{"compound": "electron-impact polar dissociation of Sn(OAc) gas to OAc⁻ + Sn⁺", "method": "PBE0-D3(BJ)//ωB97X-D3(BJ)", "remark": "not checked against measurements", "thermodynamic energy threshold E_thr at 0 K [eV]": 8.04}
{"compound": "the gas-phase ion-pair formation e⁻ + BMe(NH3) → B(NH3)⁺ + CH3⁻ + e⁻", "method": "B2GP-PLYP-D3(BJ)//ωB97X-D3(BJ)", "remark": "not checked against measurements", "thermodynamic energy threshold E_thr at 0 K [eV]": 9.61}
{"compound": "the gas-phase dissociative electron attachment e⁻ + OCH3 → HCHO + H⁻", "system": "parent molecule: methoxy radical", "method": "PBE0-D3(BJ)//ωB97X-D3(BJ)", "remark": "not checked against measurements", "thermodynamic energy threshold E_thr at 0 K [eV]": 0.48}
{"compound": "reaction IrCl2(NH2)(g) + e⁻ → IrCl(NH2)⁺(g) + Cl⁻(g) + e⁻", "method": "PBE0-D3(BJ)//ωB97X-D3(BJ)", "remark": "not checked against measurements", "thermodynamic energy threshold E_thr at 0 K [eV]": 8.38}